Calculated properties

compound & space group & system & functional & remark & result \\
\hline
SrZn2Al6 & P4/mmm, No. 123 & neutral Vac_Sr, 36-atom host supercell & AM05 & - & density of electronic states g(E) within roughly 0.4 eV on either side of the Fermi level 0.423 states/eV per atom \\
DyFe4Cu3O12 & Im-3 & - & HSE06 & doubtful: the run may have ended in a false, metastable or unconverged electronic or spin state & density of electronic states g(E) within roughly 0.4 eV on either side of the Fermi level 0.213 states/eV per atom; spin polarization P close to the Fermi level -100 % \\